Task: estimate the GGA-PBE result for beta-TaRu.
Answer: formation energy -0.27 eV/atom

Q: What does GGA-PBEsol give for BaSrTi2O6 in Pmm2, #25 (under an applied pressure of 6 GPa)?
A: The lattice constant a is 3.894 Å, the lattice constant b is 7.784 Å, the lattice constant c is 3.896 Å, the density is 5.859 g/cm³, the mean distance to the nearest neighbour is 2.087 Å and the shortest distance from Ba to its first shell of neighbours is 2.742 Å.

Q: What does GGA-PBE give for AgIn2Sn in Cmmm, #65?
A: The formation energy is 0.09 eV/atom.

Q: What does WC give for a 2D sheet of SrBiS2F?
A: The mean electron effective mass is 0.10 m_e.